First-principles data

According to r2SCAN on r2SCAN+rVV10 geometries, the reaction Ti-O + H2S → Ti-SH + H-O of one molecule with one Ti-O bond in amorphous TiO2 network (for cleavage of one 1.88 Å bond selected for a low transition-state energy, where the attacked Ti has 6 O neighbors and the departing O has 3 Ti neighbors, with angles of 94° and 131° to the bond at that O) (remark: the same calculation in r2SCAN+rVV10 missed its lab check on reaction energies; a learned potential made the glass; other bonds change too; the search is unsure in glasses with a metal; the attacked bond doesn't fully break; includes a lasting rearrangement of the glass) has a reaction energy (from the free gas and the empty glass, negative if favourable) of 0.72 eV. According to HSE06 ΔSCF on r2SCAN+rVV10 geometries, a surface O atom (bonded to H and Si, and to Zr of the adsorbate; 0.1 Å below the adsorbate-free surface's top heavy atom; one of 2 alike) beside reacted ZrCl4 (split into Cl3Zr (on O) and Cl (with no bond to the surface)) on Si(111) surface with each topmost Si atom capped by one OH (at a coverage of 0.87/nm²) (remark: its lab check passed, but had no case like this; an idealized termination; other products may be lower) has a core-level O 1s binding energy (from the vacuum level of the adsorbate-free surface, calibrated to one measured line) of 537.37 eV. At the optB88-vdW//rev-vdW-DF2 level, the reaction Ir(EtCp)(cod)* + H* → Ir(cod)* + EtCpH* on Ir(100) (EtCpH: 1-ethylcyclopentadiene, cod: 1,5-cyclooctadiene) (remark: the same calculation in rev-vdW-DF2 missed its lab check; the path may rise further; only an estimate, as no saddle converged) shows an activation barrier from the separately adsorbed reactants of 0.45 eV. According to r2SCAN on HSE06 geometries, the (Mg_Al–Y_Al) defect complex in α-aluminium oxide [R-3c, rhombohedral] (charge 0, spin 1/2, about C1 symmetry, nucleus: Mg with 6 O at 1.90 to 2.30 Å, part of the defect, 2.3 Å from the atom with the most spin) (remark: the isotropic part lacks core polarization) has an isotropic ²⁵Mg hyperfine coupling a of 2.20 MHz and an axial ²⁵Mg hyperfine coupling b (A∥ = a + 2b) of -0.15 MHz. At the r2SCAN+rVV10 level, Si dangling bond back-bonded to two Si and one O near the HfO2/Si(001) interface (0.6 Å into the Si from interface 2, the lower (001) face of Si against HfO2, total charge 0, reaction: Si• + H2O → Si-OH + H) (remark: one path at one site in one model; the released atom ends up bonded, not free; the start was held apart, and is no minimum; more than one step, with one saddle converged; the path dips below its start; not checked against measurements) shows a forward barrier of 0.72 eV. At the DD-r2SCAN level, a Mg_Zr center in m-zirconium oxide (total magnetic moment 1 μB for q = -1 and 0 μB for q = -2) (remark: one charge is never the lowest (negative U)) shows a mass-weighted displacement ΔQ between the charge states (-1/-2) of 2.56 amu^½ Å and a largest displacement of an atom between the charge states (-1/-2) of 0.18 Å. According to r2SCAN, a Co_Al center in ordered In0.25Al0.75As [P-43m, cubic] (ordered alloy) (remark: this charge state isn't settled) has a Bader charge of the Co atom (defect charge 0) of 0.52 e. At the LDA level, a 5-layer stack of InSe in AbbA BccB AbbA CaaC AbbA stacking (sites labeled bottom to top, uppercase for anions and lowercase for cations) (remark: not checked against measurements; the LDA lacks long-range dispersion) shows an interlayer binding energy (per interface) of 10.19 meV/Å². According to RPBE on rescaled r2SCAN geometries, (111) cleavage of NiGa [Pm-3m, cubic] (complementary Ga- and Ni-terminated surfaces, initial interplanar distance 0.83 Å at the cleavage plane) (remark: not checked against measurements) has a relaxed work of separation (both faces together, in the 1×1 cell) of 2.30 J/m², a rigid work of separation (both faces together, unrelaxed) of 2.74 J/m² and a peak traction (in rigid separation, estimated at r2SCAN's peak opening) of 16.3 GPa. At the HSE06 on r2SCAN geometries level, a Ga atom (bonded to 4 O at 1.84 to 1.86 Å) in amorphous indium gallium zinc oxide with an atomic ratio of In:Ga:Zn = 3:2:1 (melt-quench model no. 4, without defects) (remark: such values missed their lab check; a learned potential made the glass) shows a quadrupole coupling C_Q of ⁷¹Ga of -11.2 MHz. At the rev-vdW-DF2//r2SCAN+rVV10 level, the etch step (*Ge)SiF3 + HCl(g) → *GeH + SiClF3(g) (HCl breaking the last Si-Ge back bond) on Ge(111):H (1 H per top Ge) (in-plane cell area of 1.25 nm²) (remark: not checked against measurements) shows an adsorption energy before reaction (negative if bound) of -0.18 eV, a reaction energy (from the separated reactants to the separated products) of -0.43 eV, a reaction energy (from the separated reactants to the adsorbed products, before desorption) of -0.62 eV and a desorption energy of the gaseous product of 0.18 eV. According to a collision-limit estimate on PBE0-D3(BJ), the gas-phase reaction [InMeCl2]2 → 2 InMeCl2 (remark: not checked against measurements) has a log10 of an upper bound on the high-pressure rate constant in s⁻¹ (200 °C) of 5.1, a log10 of an upper bound on the high-pressure rate constant in s⁻¹ (300 °C) of 7.6 and a log10 of an upper bound on the high-pressure rate constant in s⁻¹ (400 °C) of 9.4. At the RPBE ΔSCF on r2SCAN+rVV10 geometries level, a C atom (bonded to H, 2 C and Mg; one of 2 alike) of intact adsorbed MgCp2 on clean (110)-oriented RuAl surface (at a coverage of 1.00/nm²) (remark: its lab check passed, but had no case like this; partly dissociated, with a bond stretched by over 18%; at best metastable, as a reacted form is lower) shows a core-level C 1s binding energy (from the Fermi level, calibrated to one measured line) of 284.15 eV. According to r2SCAN+rVV10, one H2 molecule on free-standing graphene with a 16-atom hole (four rings, fused as in pyrene) whose 10 rim atoms are replaced by O (remark: r2SCAN+rVV10 missed its lab check on the few such cases measured) has an adsorption energy (in its physisorption well, negative if bound) of -0.035 eV and a barrier to pass through the sheet from its physisorption well of 0.013 eV. According to optB86b-vdW on r2SCAN geometries, chromium diffusion by exchange with a vacancy in Ni2Al3 [P-3m1, trigonal] (on the Ni sublattice, in a pair with one Ni vacancy) (remark: not checked against measurements; an upper bound; activation energies built on it missed their lab check) has a migration barrier (within the (001) plane) of 2.41 eV, a upper bound on the migration barrier (in all three dimensions) of 2.50 eV and a top of the highest hop in which the guest moves (above the lowest guest-vacancy pair) of 2.26 eV. At the HSE06 on r2SCAN geometries level, an H atom (of a hydroxyl; nearest O at 0.970 and 2.47 Å; its O has In at 2.12 Å (which has 6 O), In at 2.17 Å (5 O)) at interstitial H (charge -1; as a hydroxyl; nearest metals In at 2.6 Å, In at 2.6 Å, Zn at 2.8 Å, In at 2.9 Å and Zn at 3.1 Å) in amorphous indium gallium zinc oxide with an atomic ratio of In:Ga:Zn = 2:1:2 (remark: such values missed their lab check, which had only other elements; a learned potential made the glass; it may ionize in a larger cell; metals trap two of the electrons, and in HSE06 such forms are almost never as stable as charge +1) shows a quadrupole coupling C_Q of ²H of 0.290 MHz and a field-gradient asymmetry η of 0.05. According to ωB97X-D3(BJ), the product complex of the gas-phase reaction Si(CH3)2(N(CH3)2)2 + Si(OH)3(Si(OH)3) → Si(CH3)2(N(CH3)2)(Si(OH)3) + Si(OH)3(N(CH3)2) (singlet; second reactant: a molecular model of an oxygen vacancy, which is an Si-Si bond; surface modeled: silica) has an entropy at 298 K and 1 bar relative to the separated reactants of -208.9 J/(mol K), a N-H distance (additional bond between the two reactants) of 1.74 Å, a N-H Mayer bond order (additional bond between the two reactants) of 0.13 and a total Hirshfeld charge on the first reactant's atoms of 0.12 e. According to r2SCAN+rVV10, one triplet O2 molecule in amorphous Al3O3N network (at the transition state in the bottleneck of one simulation cell, centered 1.4 Å from the nearest atom of the unperturbed glass, shortest contact O···Al 2.03 Å) (remark: a learned potential made the glass; bonds of the glass change; the search can miss sites where the gas takes an electron or reacts; for the intact gas, which may also react with the glass; the gas reacts beyond the saddle; the gas is partly an ion, which semilocal DFT favours; some of the gas's spin passes to the glass) has a Bader charge of the molecule of -0.47 e, a share of the free molecule's spin that stays on it of 0.78, a bond length in the molecule of 1.278 Å, a largest displacement of an atom of the glass of 1.13 Å, a strain energy of the glass of 2.53 eV and a strain energy that stays once the gas is removed of 0.84 eV. According to r2SCAN, an additional Sc atom in carbon-doped oxide (SiCOH) with one methyl per Si atom (total cell charge 0, mean over cells of the lowest-energy site) (remark: the glass is a bond-switching model) has a Bader charge of Sc of 1.62 e and a net spin moment of 1 μB. According to r2SCAN ΔSCF, the (La_Hf–V_O) defect complex in hafnium orthosilicate [I41/amd, tetragonal] (charge +1, atom: Si with 4 O at 1.60 to 1.75 Å, 2.5 Å from the defect) (remark: such values missed their lab check; the frozen core may make Si's shifts 10 to 20% too large) has a core-level Si 2p binding-energy shift (relative to the perfect crystal) of 0.75 eV, an initial-state part of the Si 2p shift (relative to the perfect crystal) of 0.76 eV and a final-state (screening) part of the Si 2p shift (relative to the perfect crystal) of -0.01 eV. At the HSE06-D3(BJ)//r2SCAN+rVV10 level, the reaction OH* + N2H4 → NHNH2* + H2O (surface group's replacement) on hydroxylated β-Ga2O3(010) with a terminal-OH coverage of 5.8 per nm² and a bridging-OH coverage of 5.8 per nm² (surface supercell of 1.37 nm²) (remark: not checked against measurements; the barrier may be largely the molecule's release from another site) shows an activation barrier (from the adsorbed state) of 1.11 eV, a transition-state energy (relative to the separated reactants) of -0.29 eV and a reverse barrier (from the adsorbed products) of 0.03 eV. At the rev-vdW-DF2 level, an ordered monolayer of the carboxylic acid C9H18O2 (R-COOH → RCOO* + ½ H2, R = octyl) on uncoated beta-Mo2N(001) (grafting density 3.69 molecules/nm², 2 per simulation cell) (remark: not checked against measurements; r2SCAN+rVV10's magnetism here may be an artefact) shows a work function of the uncoated surface of 4.13 eV. At the r2SCAN level, an O atom (bonded to 1 In and 3 Zn; to 1 In and 2 Zn without the defect; 2.76 Å from the defect) at an O vacancy holding one H (charge +1; as H on metal; the missing O was bonded to 1 In, 1 Ga and 2 Zn; nearest metals Zn at 1.8 Å, Zn at 1.9 Å, In at 2.2 Å, Ga at 2.3 Å and Zn at 3.4 Å) in amorphous indium gallium zinc oxide with an atomic ratio of In:Ga:Zn = 2:1:3 (remark: such values missed their lab check; a learned potential made the glass) shows a quadrupole coupling C_Q of ¹⁷O of 3.91 MHz and a field-gradient asymmetry η of 0.09. At the PBEsol on HSE06 geometries level, an Ag_Si center in 3C-silicon carbide (3C polytype, charge 0, spin 3/2, about Td symmetry, nucleus: Si with 4 C at 1.89 Å, 5.34 Å from the atom with the most spin, mean of 12 alike) shows a net spin on the atom (in its Voronoi cell) of 0.000 electrons.